PBE0-D3(BJ) predicts that the gas-phase reaction SiH3(hfac) → SiH3 + hfac (hfac: hexafluoroacetylacetonato) has a d$_{min}$(Si-O) to the leaving ligand in the reactant of 1.696 Å, a maximum Si-O distance to the leaving ligand in the reactant of 2.670 Å, a total Wiberg-Mayer bond order to the dissociating ligand of 0.72, a relaxed force constant of the cleaved bond, before cleavage of 324 N/m, a net Bader charge on the leaving group in the reactant of -0.87 e and an unrelaxed electronic dissociation energy of 444 kJ mol⁻¹.
PBE0-D3(BJ) predicts that the gas-phase reaction SiCl3(O2CH) → SiCl3 + O2CH has a d$_{min}$(Si-O) to the leaving ligand in the reactant of 1.656 Å, a maximum Si-O distance to the leaving ligand in the reactant of 2.982 Å, a total Wiberg-Mayer bond order to the dissociating ligand of 0.71, a relaxed force constant of the cleaved bond, before cleavage of 396 N/m, a net Bader charge on the leaving group in the reactant of -0.82 e and an unrelaxed electronic dissociation energy of 487 kJ mol⁻¹.
PBE0-D3(BJ) predicts that the gas-phase reaction SiF3(O2CH) → SiF3 + O2CH has a d$_{min}$(Si-O) to the leaving ligand in the reactant of 1.642 Å, a maximum Si-O distance to the leaving ligand in the reactant of 2.913 Å, a total Wiberg-Mayer bond order to the dissociating ligand of 0.75, a relaxed force constant of the cleaved bond, before cleavage of 433 N/m, a net Bader charge on the leaving group in the reactant of -0.81 e and an unrelaxed electronic dissociation energy of 528 kJ mol⁻¹.